Within optB88-vdW//rev-vdW-DF2, the reaction Ru(tmm)(CO)3(g) + 4 O3(g) → Ru(s) + 5 CO2(g) + 2 CO(g) + 3 H2O(g) (tmm: trimethylenemethane) (remark: this method missed its lab check, putting depositions too far uphill) is found to have an electronic energy of reaction of -29.39 eV, a free energy of reaction, ΔGr, at 200 °C and a partial pressure of 1 bar for each gas of -32.57 eV, a free energy of reaction, ΔGr, at 300 °C and a partial pressure of 1 bar for each gas of -33.26 eV and a free energy of reaction, ΔGr, at 400 °C and a partial pressure of 1 bar for each gas of -33.93 eV.
Within RPBE//rev-vdW-DF2, the reaction Rh(EtCp)(chd)(g) + 7 NH3(g) → Rh(s) + C6H6(g) + 7 HCN(g) + 25/2 H2(g) (chd: 1,3-cyclohexadiene) (remark: this method missed its lab check, putting depositions too far uphill) is found to have an electronic energy of reaction of 13.95 eV, a free energy of reaction, ΔGr, at 200 °C and a partial pressure of 1 bar for each gas of 3.02 eV, a free energy of reaction, ΔGr, at 300 °C and a partial pressure of 1 bar for each gas of 1.35 eV and a free energy of reaction, ΔGr, at 400 °C and a partial pressure of 1 bar for each gas of -0.36 eV.
the reaction of MoCl4(g) with 3 SiH3CH3(g) to give MoSi2(s), SiCl4(g), 3 H2(g) and 3 CH4(g) was studied in r²SCAN+rVV10//rev-vdW-DF2 (remark: this method missed its lab check, putting depositions too far uphill), where its electronic energy of reaction equals -5.11 eV, its free energy of reaction, ΔGr, at 200 °C and a partial pressure of 1 bar for each gas equals -6.11 eV, its free energy of reaction, ΔGr, at 300 °C and a partial pressure of 1 bar for each gas equals -6.33 eV and its free energy of reaction, ΔGr, at 400 °C and a partial pressure of 1 bar for each gas equals -6.54 eV.
the reaction 5 Mo(CO)6(g) + 3/2 Si2Cl6(g) + 9/2 H2(g) → Mo5Si3(s) + 30 CO(g) + 9 HCl(g) was studied in RPBE//rev-vdW-DF2 (remark: this method missed its lab check, putting depositions too far uphill), where its electronic energy of reaction equals 25.67 eV, its free energy of reaction, ΔGr, at 200 °C and a partial pressure of 1 bar for each gas equals 4.72 eV, its free energy of reaction, ΔGr, at 300 °C and a partial pressure of 1 bar for each gas equals 0.70 eV and its free energy of reaction, ΔGr, at 400 °C and a partial pressure of 1 bar for each gas equals -3.25 eV.
the reaction 3 MoO2Br2(g) + 8 NH3(g) → MoN(s) + 2 MoOBr3(g) + 8 H2(g) + 7/2 N2(g) + 4 H2O(g) was studied in optB88-vdW//rev-vdW-DF2 (remark: this method missed its lab check, putting depositions too far uphill), where its electronic energy of reaction equals 5.90 eV, its free energy of reaction, ΔGr, at 200 °C and a partial pressure of 1 bar for each gas equals 0.36 eV, its free energy of reaction, ΔGr, at 300 °C and a partial pressure of 1 bar for each gas equals -0.44 eV and its free energy of reaction, ΔGr, at 400 °C and a partial pressure of 1 bar for each gas equals -1.26 eV.
the reaction W(C6H6)2(g) + 6 H2O(g) → W(s) + C6H6(g) + 6 CO(g) + 9 H2(g) was studied in r²SCAN+rVV10//rev-vdW-DF2 (remark: this method missed its lab check, putting depositions too far uphill), where its electronic energy of reaction equals 8.58 eV, its free energy of reaction, ΔGr, at 200 °C and a partial pressure of 1 bar for each gas equals 0.84 eV, its free energy of reaction, ΔGr, at 300 °C and a partial pressure of 1 bar for each gas equals -0.37 eV and its free energy of reaction, ΔGr, at 400 °C and a partial pressure of 1 bar for each gas equals -1.60 eV.
the reaction 5 Ti(N(CH3)2)4(g) + 4 SiHCl3(g) → Ti5Si4(s) + 20 CH3NCH2(g) + 6 H2(g) + 12 HCl(g) was studied in rev-vdW-DF2 (remark: this method missed its lab check, putting depositions too far uphill), where its electronic energy of reaction equals 34.76 eV, its free energy of reaction, ΔGr, at 200 °C and a partial pressure of 1 bar for each gas equals 11.87 eV, its free energy of reaction, ΔGr, at 300 °C and a partial pressure of 1 bar for each gas equals 7.81 eV and its free energy of reaction, ΔGr, at 400 °C and a partial pressure of 1 bar for each gas equals 3.73 eV.